formula  symmetry  functional  result
Li$_{2}$AgBiBr$_{6}$  #5  r2SCAN+rVV10  lowest optical vibration at Γ 47 cm⁻¹; highest vibration at Γ, with the longitudinal shift 269 cm⁻¹
BaAl$_{2}$TeBr$_{6}$  #1  r2SCAN+rVV10  lowest optical vibration at Γ 33 cm⁻¹; highest vibration at Γ, with the longitudinal shift 426 cm⁻¹
RbIBr$_{2}$ (rubidium dibromoiodide)  #11  r2SCAN+rVV10  lowest optical vibration at Γ 9 cm⁻¹; highest vibration at Γ, with the longitudinal shift 203 cm⁻¹
TlLuSe$_{2}$  #166  r2SCAN+rVV10  lowest optical vibration at Γ 43 cm⁻¹; highest vibration at Γ, with the longitudinal shift 201 cm⁻¹; mean frequency of the polar vibrations 73 cm⁻¹
MgP$_{2}$O$_{6}$ (magnesium metaphosphate)  #15  r2SCAN+rVV10  lowest optical vibration at Γ 86 cm⁻¹; highest vibration at Γ, with the longitudinal shift 1383 cm⁻¹
KTlC$_{4}$  #65  r2SCAN+rVV10  lowest optical vibration at Γ 28 cm⁻¹; highest vibration at Γ, without the longitudinal shift 1524 cm⁻¹
Tl$_{3}$InCl$_{4}$  #166  r2SCAN+rVV10  lowest optical vibration at Γ 32 cm⁻¹; highest vibration at Γ, with the longitudinal shift 169 cm⁻¹; mean frequency of the polar vibrations 38 cm⁻¹
Ca2CdAs2  Cmc21  r2SCAN+rVV10  lowest optical vibration at Γ 71 cm⁻¹; highest vibration at Γ, with the longitudinal shift 254 cm⁻¹
RbLiCl$_{2}$  #63  r2SCAN+rVV10  lowest optical vibration at Γ 31 cm⁻¹; highest vibration at Γ, with the longitudinal shift 425 cm⁻¹; mean frequency of the polar vibrations 39 cm⁻¹
RbScTe$_{4}$  #125  r2SCAN+rVV10  lowest optical vibration at Γ 54 cm⁻¹; highest vibration at Γ, with the longitudinal shift 219 cm⁻¹
Na$_{3}$PaTe$_{4}$  #65  r2SCAN+rVV10  lowest optical vibration at Γ 50 cm⁻¹; highest vibration at Γ, with the longitudinal shift 201 cm⁻¹
ZnIn$_{2}$SnTe$_{4}$  #156  r2SCAN+rVV10  lowest optical vibration at Γ 26 cm⁻¹; highest vibration at Γ, with the longitudinal shift 202 cm⁻¹
Hg2GeSe4  I-4  r2SCAN+rVV10  lowest optical vibration at Γ 35 cm⁻¹; highest vibration at Γ, with the longitudinal shift 290 cm⁻¹
K2LuF5  Cmcm  r2SCAN+rVV10  lowest optical vibration at Γ 57 cm⁻¹; highest vibration at Γ, with the longitudinal shift 477 cm⁻¹
Li3AuTe2  R-3c, no. 167  r2SCAN+rVV10  lowest optical vibration at Γ 37 cm⁻¹; highest vibration at Γ, with the longitudinal shift 330 cm⁻¹
NaCl-type thallium bromide  -  r2SCAN+rVV10  lowest optical vibration at Γ 64 cm⁻¹; highest vibration at Γ, with the longitudinal shift 115 cm⁻¹; mean frequency of the polar vibrations 64 cm⁻¹
HgIn$_{4}$P$_{4}$S  #160  r2SCAN+rVV10  lowest optical vibration at Γ 22 cm⁻¹; highest vibration at Γ, with the longitudinal shift 342 cm⁻¹
As$_{3}$PS$_{6}$  #1  r2SCAN+D4  lowest optical vibration at Γ 50 cm⁻¹; highest vibration at Γ, with the longitudinal shift 473 cm⁻¹
K$_{2}$Na(BF$_{4}$)$_{3}$  #5  r2SCAN+rVV10  lowest optical vibration at Γ 26 cm⁻¹; highest vibration at Γ, with the longitudinal shift 1194 cm⁻¹
RbNa$_{2}$Nb$_{3}$O$_{9}$  #158  r2SCAN+rVV10  lowest optical vibration at Γ 67 cm⁻¹; highest vibration at Γ, with the longitudinal shift 915 cm⁻¹
K$_{2}$AuSb  #63  r2SCAN+rVV10  lowest optical vibration at Γ 36 cm⁻¹; highest vibration at Γ, with the longitudinal shift 191 cm⁻¹; mean frequency of the polar vibrations 64 cm⁻¹
scheelite-type yttrium orthovanadate  -  r2SCAN+rVV10  lowest optical vibration at Γ 154 cm⁻¹; highest vibration at Γ, with the longitudinal shift 925 cm⁻¹; mean frequency of the polar vibrations 224 cm⁻¹
RbSn2Br5  I4/mcm  r2SCAN+rVV10  lowest optical vibration at Γ -11 cm⁻¹; highest vibration at Γ, with the longitudinal shift 188 cm⁻¹
K$_{2}$HfF$_{6}$ (potassium hexafluorohafnate)  #147  r2SCAN+rVV10  lowest optical vibration at Γ 66 cm⁻¹; highest vibration at Γ, with the longitudinal shift 598 cm⁻¹